First-principles data

- GaTaO4 (F-43m): MACE-MPA-0 (machine-learned potential) shear modulus (Hill average) 16.62 GPa, Young's modulus (Hill average) 46.61 GPa, elastic constant C11 93.62 GPa, elastic constant C12 72.82 GPa, elastic constant C44 22.74 GPa, Poisson's ratio (Hill average) 0.403
- TiWRuAl3 (#38): SevenNet-0 (machine-learned potential) shear modulus (Hill average) 26.84 GPa, Young's modulus (Hill average) 76.32 GPa, Poisson's ratio (Hill average) 0.422, longitudinal speed of sound in a polycrystal 5.114 km/s, transverse speed of sound in a polycrystal 1.879 km/s, elastic Debye temperature 257.2 K
- ScTiO (#129): SevenNet-0 (machine-learned potential) shear modulus (Hill average) 35.57 GPa, Young's modulus (Hill average) 100.9 GPa, elastic constant C11 247.7 GPa, elastic constant C12 196.1 GPa, elastic constant C13 182.8 GPa, elastic constant C33 232.5 GPa
- BaSrPb (#216): DFT-PBEsol shear modulus (Hill average) 10.84 GPa, Young's modulus (Hill average) 27.94 GPa, elastic constant C11 42.47 GPa, elastic constant C12 11.94 GPa, elastic constant C44 8.59 GPa, Poisson's ratio (Hill average) 0.289
- TiV4AlC2 (#187): MACE-MPA-0 (machine-learned potential) shear modulus (Hill average) 60.08 GPa, Young's modulus (Hill average) 164.1 GPa, elastic constant C11 297.1 GPa, elastic constant C12 163.3 GPa, elastic constant C13 138.1 GPa, elastic constant C33 364.1 GPa
- Mg2Hg2STe3 (#160): MACE-MPA-0 (machine-learned potential) shear modulus (Hill average) 14.67 GPa, Young's modulus (Hill average) 38.92 GPa, elastic constant C11 63.32 GPa, elastic constant C12 30.70 GPa, elastic constant C13 21.15 GPa, elastic constant C33 65.00 GPa
- V3P (#223): HISS shear modulus (Hill average) 147.5 GPa, Young's modulus (Hill average) 370.7 GPa, elastic constant C11 529.0 GPa, elastic constant C12 115.9 GPa, elastic constant C44 117.5 GPa, Poisson's ratio (Hill average) 0.256
- Mg3ZnSeTe3 (#8): MACE-MPA-0 (machine-learned potential) shear modulus (Hill average) 15.31 GPa, Young's modulus (Hill average) 40.78 GPa, Poisson's ratio (Hill average) 0.332, longitudinal speed of sound in a polycrystal 3.917 km/s, transverse speed of sound in a polycrystal 1.966 km/s, elastic Debye temperature 208.0 K
- Ba10CaLa (I4/mmm): PET-MAD-S 1.6 (machine-learned potential) shear modulus (Hill average) 5.10 GPa, Young's modulus (Hill average) 13.05 GPa, highest zone-centre vibration of the computed cell 110.2 cm⁻¹, Poisson's ratio (Hill average) 0.278, longitudinal speed of sound in a polycrystal 2.115 km/s, transverse speed of sound in a polycrystal 1.172 km/s
- Sc6Bi3TeSe2 (#12): SevenNet-0 (machine-learned potential) shear modulus (Hill average) 21.74 GPa, Young's modulus (Hill average) 59.30 GPa, Poisson's ratio (Hill average) 0.364, longitudinal speed of sound in a polycrystal 3.908 km/s, transverse speed of sound in a polycrystal 1.807 km/s, elastic Debye temperature 208.5 K
- YScAuAg (#99): PET-MAD-S 1.6 (machine-learned potential) shear modulus (Hill average) 31.80 GPa, Young's modulus (Hill average) 84.20 GPa, elastic constant C11 109.9 GPa, elastic constant C12 64.95 GPa, elastic constant C13 61.43 GPa, elastic constant C33 122.8 GPa
- TaNbSi2C4 (P3m1): DFT-PBEsol shear modulus (Hill average) 81.15 GPa, Young's modulus (Hill average) 215.7 GPa, elastic constant C11 365.4 GPa, elastic constant C12 111.9 GPa, elastic constant C13 135.5 GPa, elastic constant C33 397.9 GPa